DFT results

Crystal & Space group & Case & Method & Remark & Result \\
\hline
BaUSi$_{2}$O$_{8}$ & Cmcm, No. 63 & neutral O-site vacancy (site 2 of 5), 24-atom supercell & r2SCAN meta-GGA & - & total spin magnetic moment of the cell 2 Bohr magnetons \\
ScAg3As2O8 & C2/m & N substituting for O (site 1 of 3), 1 in 16 & DFT (PBEsol) & doubtful: the moment doesn't fit the electron count, so bands are partly filled on this k-mesh & total spin magnetic moment of the cell 0.898 Bohr magnetons; largest single-site spin moment (m$_{max}$) 0.227 Bohr magnetons \\
La$_{2}$ZnCrO$_{6}$ & R-3, No. 148 & substitutional Al impurity at the Zn site, 1 of 4 replaced & r2SCAN meta-GGA & - & total spin magnetic moment of the cell 9 Bohr magnetons; largest single-site spin moment (m$_{max}$) 2.299 Bohr magnetons \\
Ga$_{2}$Se$_{2}$Te & I4$_{1}$md, No. 109 & substitutional Ge impurity at the Ga site, 1 of 16 replaced & r2SCAN meta-GGA & - & total spin magnetic moment of the cell 1 Bohr magnetons; largest single-site spin moment (m$_{max}$) 0.209 Bohr magnetons \\
InGaAl3N5 & Cm & neutral Al vacancy (site 3 of 3), 30-atom cell & DFT-LDA & - & total spin magnetic moment of the cell 2.999 Bohr magnetons; largest single-site spin moment (m$_{max}$) 0.640 Bohr magnetons \\
AgIn$_{5}$S$_{4}$Se$_{4}$ & P-42m, No. 111 & substitutional N impurity at the Se site, 1 of 8 replaced & r2SCAN+D3(BJ)-ATM & - & total spin magnetic moment of the cell 1 Bohr magnetons; largest single-site spin moment (m$_{max}$) 0.711 Bohr magnetons \\
EuLaI$_{4}$ & C2/c, No. 15 & substitutional S impurity at the I site (site 2 of 2), 1 of 16 replaced & DFT (PBEsol) & - & total spin magnetic moment of the cell 27.82 Bohr magnetons; largest single-site spin moment (m$_{max}$) 6.940 Bohr magnetons \\
Al8PAs3Sb4 & R3m & Sn substituting for Sb (site 1 of 4), 8.33% Sn & TASK & doubtful & total spin magnetic moment of the cell 0.392 Bohr magnetons; largest single-site spin moment (m$_{max}$) 0.059 Bohr magnetons \\
RbInMo2O8 & P-3m1 & neutral Rb interstitial, 36-atom cell & r2SCAN+rVV10 & - & total spin magnetic moment of the cell 1 Bohr magnetons; largest single-site spin moment (m$_{max}$) 0.102 Bohr magnetons \\
Rb$_{5}$AuO$_{2}$Po & P4/mmm, No. 123 & neutral Rb-site vacancy (10-fold site), 36-atom supercell & r2SCAN meta-GGA & - & total spin magnetic moment of the cell 1 Bohr magnetons; largest single-site spin moment (m$_{max}$) 0.115 Bohr magnetons \\
Cs$_{2}$Cd$_{2}$SPo$_{2}$ & C2/m, No. 12 & neutral Cd-site vacancy, 28-atom supercell & DFT (PBEsol) & doubtful: the moment doesn't fit the electron count, so bands are partly filled on this k-mesh & total spin magnetic moment of the cell 0.645 Bohr magnetons; largest single-site spin moment (m$_{max}$) 0.124 Bohr magnetons \\
Li$_{7}$TaO$_{6}$ & R3, No. 146 & substitutional Al impurity at the Li site (site 1 of 3), 1 of 14 replaced & DFT (PBEsol) & - & total spin magnetic moment of the cell 2 Bohr magnetons \\
Li$_{4}$CuCl$_{5}$ & R3m, No. 160 & substitutional Pd impurity at the Li site (site 3 of 4), 1 of 16 replaced & BEEF-vdW & - & total spin magnetic moment of the cell 1 Bohr magnetons; largest single-site spin moment (m$_{max}$) 0.533 Bohr magnetons \\
tantalum pentoxide & Pmmn, No. 59 & substitutional Ce impurity at the Ta site, 25% Ce doping & SCAN+rVV10 & - & total spin magnetic moment of the cell 0.944 Bohr magnetons; largest single-site spin moment (m$_{max}$) 0.254 Bohr magnetons \\
zinc-blende gallium phosphide & - & substitutional Ta impurity at the Ga site, 1 of 16 replaced & DFT (PBEsol) & - & total spin magnetic moment of the cell 2 Bohr magnetons; largest single-site spin moment (m$_{max}$) 0.805 Bohr magnetons \\
ZnTe & P6422 & Re substituting for Zn, 1 in 12 & PBEsol+SOC & doubtful: the moment doesn't fit the electron count, so bands are partly filled on this k-mesh & total spin magnetic moment of the cell 0.736 Bohr magnetons; largest single-site spin moment (m$_{max}$) 0.541 Bohr magnetons; highest atom-resolved orbital moment m$_{L}$ in absolute value 0.144 Bohr magnetons \\
Al$_{7}$P$_{2}$AsSb$_{4}$ & R3m, No. 160 & substitutional Si impurity at the Sb site (site 1 of 4), 1 of 16 replaced & DFT-LDA & doubtful: the moment doesn't fit the electron count, so bands are partly filled on this k-mesh & total spin magnetic moment of the cell 0.514 Bohr magnetons; largest single-site spin moment (m$_{max}$) 0.073 Bohr magnetons \\
NaNiAsO4 & P-1 & neutral O interstitial, 42-atom cell & rMS-RPBEl & - & total spin magnetic moment of the cell 12 Bohr magnetons; largest single-site spin moment (m$_{max}$) 1.672 Bohr magnetons \\
BaAl$_{2}$S$_{2}$Se$_{2}$ & Cccm, No. 66 & neutral Li at an interstitial site, 42-atom supercell & r2SCAN meta-GGA & - & total spin magnetic moment of the cell 1 Bohr magnetons; largest single-site spin moment (m$_{max}$) 0.098 Bohr magnetons \\
eldfellite (NaFeS$_{2}$O$_{8}$) & - & substitutional Ru impurity at the Fe site, 1 of 4 replaced & DFT (PBEsol) & not the ground state & total spin magnetic moment of the cell 16 Bohr magnetons; largest single-site spin moment (m$_{max}$) 3.848 Bohr magnetons \\
NaTl$_{2}$MnCl$_{6}$ & I4/m, No. 87 & substitutional Sr impurity at the Na site, 1 of 5 replaced & r2SCAN+rVV10 & - & total spin magnetic moment of the cell 21 Bohr magnetons; largest single-site spin moment (m$_{max}$) 3.944 Bohr magnetons \\
Ca4IrO6 & R-3c & Bi substituting for Ir, 1 in 4 & r2SCAN meta-GGA & - & total spin magnetic moment of the cell 2 Bohr magnetons; largest single-site spin moment (m$_{max}$) 0.576 Bohr magnetons \\
thortveitite-type yttrium disilicate & - & substitutional Cd impurity at the Si site, 1 of 6 replaced & r2SCAN meta-GGA & - & total spin magnetic moment of the cell 2 Bohr magnetons; largest single-site spin moment (m$_{max}$) 0.745 Bohr magnetons \\
RbNaMg$_{2}$Bi$_{2}$ & P4mm, No. 99 & neutral Mg-site vacancy, 24-atom supercell & DFT (PBEsol) & doubtful & total spin magnetic moment of the cell 0.225 Bohr magnetons; largest single-site spin moment (m$_{max}$) 0.029 Bohr magnetons \\